formula	symmetry	case	theory	remark	result
TiAl2GaO6 (titanium aluminum gallium oxide)	No. 146	-	PBEsol	-	N(E) within ~0.4 eV of EF 0.343 states/eV per atom; spin polarization around the Fermi energy 97.19 %; maximum local spin moment 0.656 μB; mixing energy relative to TiAl3O6 and TiGa3O6 in the R3 structure 7.870 meV per atom
LiFeP (lithium iron phosphide)	No. 129	-	LDA	doubtful	N(E) within ~0.4 eV of EF 0.479 states/eV per atom
Ge3 Si7 V1 W4	No. 8	-	r2SCAN	-	N(E) within ~0.4 eV of EF 0.226 states/eV per atom
Ge1 Mo1 Si5 W2	No. 8	neutral antisite Mo on the W sublattice (next to 3 Ge and 7 Si), 27-atom supercell	AM05	-	N(E) within ~0.4 eV of EF 0.140 states/eV per atom
NiPdMn2	I4/mmm	-	PBE	not the ground state	N(E) within ~0.4 eV of EF 0.588 states/eV per atom; spin polarization around the Fermi energy -29.35 %; maximum local spin moment 3.634 μB
C3 Mo2 Si1 Ti2	No. 194	-	PBE	-	N(E) within ~0.4 eV of EF 0.454 states/eV per atom
Sn2S3Te	Ima2	Bi substituting for Sn (next to 4 S and 2 Te), 12.5% Bi	PBEsol	-	N(E) within ~0.4 eV of EF 0.229 states/eV per atom
Zr5TiO6 (zirconium titanium oxide)	No. 174	-	PBE	-	N(E) within ~0.4 eV of EF 0.126 states/eV per atom; mixing energy relative to TiO and ZrO in the P-62m structure 18.91 meV per atom